Computed values

GGA-PBEsol predicts that In$_{3}$AlN$_{4}$ [Pm, monoclinic] (+1% uniaxial strain along [100]) has an effective mass of electrons of 0.06 m_0.
GGA-PBEsol predicts that YSc$_{2}$InN$_{4}$ [P2/m, monoclinic] (+1% uniaxial strain along [001], other dimensions held) has an effective mass of electrons of 0.28 m_0.
mBJ gives Al$_{4}$PAs$_{3}$ [I$\bar{4}$2m, tetragonal] an effective mass of electrons of 0.35 m_0.
GGA-PBEsol gives TlGaAlP$_{3}$ [Imm2, orthorhombic] (on the lattice of InGaAlP3) an effective mass of electrons of 0.09 m_0.
GGA-PBE gives CrFeO$_{3}$ [R32, rhombohedral] an effective mass of electrons of 2.84 m_0.
r2SCAN+D3(BJ) gives InGa$_{3}$Te$_{4}$ [P3m1, trigonal] an effective mass of electrons of 0.35 m_0.
GGA-PBEsol predicts that BaZnCO3F2 [P63/m] (+1.5% biaxial strain in the (10-10) plane) has an effective mass of electrons of 0.53 m_0.
DFT-LDA gives Na$_{3}$SbSeS$_{3}$ [R3m, rhombohedral] (-2.25% biaxial strain in the (0001) plane) (remark: doubtful) an effective mass of electrons of 0.76 m_0.
GGA-PBE gives Al$_{5}$Sb$_{3}$As$_{2}$ [I$\bar{4}$m2, tetragonal] an effective mass of electrons of 0.11 m_0.
RPBE predicts that Li$_{4}$ZrTiSi$_{2}$O$_{10}$ [P4mm, tetragonal] (-1.2% biaxial strain in the (001) plane) has an effective mass of electrons of 1.97 m_0.
GGA-PBEsol predicts that BaAl$_{2}$ZrO$_{6}$ [P4/mmm, tetragonal] has an effective mass of electrons of 0.59 m_0.
PBEsol+D3 gives AuSbSSe [R3m, rhombohedral] (at 3 GPa) an effective mass of electrons of 0.23 m_0.
GGA-PBE predicts that HfZrO$_{4}$ (HZO) [P2$_{1}$, monoclinic] (+0.8% biaxial strain in the (100) plane) has an effective mass of electrons of 1.44 m_0.
GGA-PBE predicts that Cu$_{2}$BrI [Pmc2$_{1}$, orthorhombic] has an effective mass of electrons of 0.15 m_0.
r²SCAN gives ZrTiCl8 [P2] (+1.5% biaxial strain in the (001) plane, other dimensions held) (remark: doubtful) an effective mass of electrons of 5.89 m_0.
GGA-PBEsol gives GeSi$_{2}$N$_{4}$ [Pm, monoclinic] (+1.6% uniaxial strain along [001], other dimensions held) an effective mass of electrons of 0.41 m_0.
optB88-vdW predicts that Mg$_{5}$Zn$_{2}$O$_{7}$ [R$\bar{3}$m, rhombohedral] has an effective mass of electrons of 0.33 m_0.
r2SCAN+D3(BJ) predicts that HfSSe [P3m1] (+3% biaxial strain in the (0001) plane, other dimensions held) has an effective mass of electrons of 0.64 m_0.
GGA-PBE gives Y$_{3}$Sc$_{2}$InN$_{6}$ [P3m1, trigonal] (-1% biaxial strain in the (0001) plane) an effective mass of electrons of 0.30 m_0.
DFT-LDA gives AlYO$_{3}$ [P3m1, trigonal] an effective mass of electrons of 0.39 m_0.
MS2 gives BaSrTi$_{2}$O$_{6}$ (BST50) [P4/mmm, tetragonal] (on the lattice of BaSrHf2O6) (remark: doubtful) an effective mass of electrons of 0.70 m_0.
DFT-LDA gives Li$_{2}$SrGeS$_{4}$ [I$\bar{4}$2m, tetragonal] (+1.6% biaxial strain in the (001) plane, other dimensions held) an effective mass of electrons of 0.42 m_0.
r²SCAN gives Ca$_{3}$BN$_{2}$Br$_{3}$ [R32, rhombohedral] an effective mass of electrons of 0.40 m_0.
GGA-PBE predicts that Li$_{6}$InAuS$_{4}$ [R$\bar{3}$, rhombohedral] (remark: doubtful) has an effective mass of electrons of 0.60 m_0.